Calculated properties

DFT (r2SCAN) predicts that interstitial H near the interface of amorphous HfO2 on amorphous InGa3Zn2O8 (3.3 Å into the amorphous InGa3Zn2O8 from interface 2, bonded to 1 O at charge +1, bonded to 1 O at charge -1, Fermi level at the VBM of amorphous InGa3Zn2O8, against H2 molecules) (remark: one site in one model; includes a wider rearrangement of the stack; not converged with the cell's size; its depth differs with its charge; not checked against measurements) has a formation energy (q = +1) of -2.48 eV.
r2SCAN + transition-state theory with r2SCAN vibrations gives the V_{Hf} defect in orthorhombic hafnium disilicide in Cmcm (remark: this method missed its lab check on diffusion in compounds; a lower path may exist) a base-10 logarithm of the c-axis defect diffusivity in cm²/s at 300 °C of -47.7.
DFT (r2SCAN) predicts that polar orthorhombic (Pca21) Hf0.5Zr0.5O2 with Y on 12.5% of the cation sites and Nb on 12.5% of the cation sites (stress-free, one quasi-random Hf12Zr12Y4Nb4O64 cell, uniform polarization reversal with oxygen crossing the cation planes, through Pbcm) (remark: not checked against measurements) has a switching barrier Eb of 138.9 meV per formula unit, an energy difference between the reversed and initial states at fixed dopant positions of 0.8 meV per formula unit and a ½ΔP on switching, c-axis component of 69.1 μC/cm².
HSE06-D3(BJ)//r2SCAN+rVV10 predicts that the reaction [C2H3O2]* + Ru(tmm)(CO)3 → [C2H3O2]Ru(tmm)(CO)2* + CO (Ru(tmm)(CO)3 = tricarbonyl(trimethylenemethane)ruthenium) at a full inhibitor layer of acetic acid (bound by AcOH + OH* → C2H3O2* + H2O; 0.7 per nm²) on methylated amorphous SiO2 (a model of SiOCH), with 2.8 Si-CH3 and 1.4 OH per nm² (1.45 nm² cell) (remark: not checked against measurements; one patch of a glass that a learned potential made; the slab may have a lower form) has a ΔE_rxn (separated reactants → adsorbed products) of 1.05 eV and a reaction energy between isolated reactants and isolated products of 1.25 eV.
DFT (r2SCAN) gives Re on Ru's site in RuAl in Pm-3m (remark: it's magnetic in only some functionals) a ΔV_rel, 216-site supercell of 2.2 Å^3, a shortest defect–Al distance of 2.67 Å, a net atomic charge of the Re defect atom from Bader analysis of -1.71 e and a Re defect site moment along the supercell's total magnetic moment of 0.94 μB.
HSE06 on r2SCAN+rVV10 geometries gives wurtzite GaN with charge-compensating vacancies on 4.17% of cation sites and 4.17% of N sites (unstressed, Ga46N46 simulation cell, polarization switching of 48 f.u. along the lowest unconstrained path identified) (remark: not checked against measurements) a switching barrier Eb of 79.3 meV per formula unit.
RPBE//rev-vdW-DF2 gives splitting of chemisorbed CH2CHCHC into adsorbed CHCHCHC and a hydrogen adatom on Al-terminated Al3Ti(110) a barrier height from the adsorbed reactant to the transition state of 1.32 eV.
rev-vdW-DF2 predicts that BH2F* → BHF* + H* on Ru(0001) (remark: a reactant or product has no intact minimum) has a transition-state B–H bond length for the bond being broken of 1.77 Å, a rigid-slab imaginary frequency at the first-order saddle point, given as a positive number of 253 1/cm, a net atomic Bader charges summed over the adsorbate in the transition state of -0.22 e and a ZPE correction to Ea,fwd of -0.04 eV.
r2SCAN-D4//ωB97X-D3(BJ) predicts that the gas-phase dissociative electron attachment e⁻ + RhMeF2 → RhF2 + CH3⁻ (remark: not checked against measurements) has a thermochemical threshold Eth(0 K) of 2.22 eV.
r2SCAN-D4//ωB97X-D3(BJ) predicts that the gas-phase dissociation AlMe3(NMe3) → AlMe2(NMe3) + CH3 (remark: not checked against measurements) has a bond dissociation energy at 0 K of 3.39 eV.
HISS gives a C dangling bond (backed by three Si) near the interface of SiO2 on the polar faces of 4H-SiC (model 3) (0.8 Å into the 4H-SiC from interface 2, the C face, (000-1), of 4H-SiC against SiO2, total charge +1, reaction: C-H → bare C + H in a nearby bond) (remark: one path at one site in one model; the bonds that change differ from those named; the same calculation in HSE06 missed its lab check) a reverse reaction barrier of 0.97 eV.
DFT (r2SCAN) gives an ordered alloy formed by replacing 1 out of every 8 Al atoms with Ga in aluminum nitride in P63mc (B4 parent lattice, cell formula Al7GaN8, cell symmetry P3m1, total charge 0, tensile axis [0001], uniaxial stress conditions) an E_strain at tensile strain ε = 1% of 1.2 meV atom⁻¹, an E_strain at tensile strain ε = 2.5% of 7.3 meV atom⁻¹, an E_strain at tensile strain ε = 5% of 29.5 meV atom⁻¹, an E_strain at tensile strain ε = 7.5% of 65.8 meV atom⁻¹, an E_strain at tensile strain ε = 10% of 114.7 meV atom⁻¹ and an E_strain at tensile strain ε = 12.5% of 173.5 meV atom⁻¹.